Computed values

AgCu5P (P4/mmm) was studied in SOGGA, where its reflectance at 589 nm equals 61.27 %, its refractive index at 589 nm equals 2.087, its extinction coefficient at 589 nm equals 3.467, its refractive index at 193 nm equals 1.309 and its extinction coefficient at 193 nm equals 1.632. Within LC-ωPBE, Ga2CdS2Se2 (P1) is found to have a volume of 23.7 Å³/atom. TlNiAlF6 (P312) (+1.2% biaxial strain in the (0001) plane) was studied in WC, where its magnetic moment equals 0.22 μB/atom. Within PET-MAD-S 1.6 (machine-learned potential), Ag5Li3 (P4/mmm) (-0.5% biaxial strain in the (110) plane) is found to have a volume of 17.6 Å³/atom.